Calculated properties

| Crystal | Symmetry | System | Functional | Calculated smallest direct gap [eV] | Energy relative to the unstrained cell [meV/atom] | Mean in-plane stress, positive in tension [GPa] |
|---|---|---|---|---|---|---|
| LiSc2NbO6 (lithium scandium niobium oxide) | R3 | +1.5% biaxial strain in the (0001) plane | PBEsol0+SOC | 6.244 | 5.286 | 4.949 |